Formula  Case  Theory  Shortest Zn–O separation, defect charge +4 [Å]  off-centre displacement of the Zn atom at charge +4 [Å]  Shortest Zn–O separation, defect charge +3 [Å]  off-centre displacement of the Zn atom at charge +3 [Å]  Shortest Zn–O separation, defect charge +2 [Å]  off-centre displacement of the Zn atom at charge +2 [Å]
rhombohedral barium metatitanate  Zn substitutional on Ba  HSE06  1.97  1.18  2.05  1.07  2.03  0.89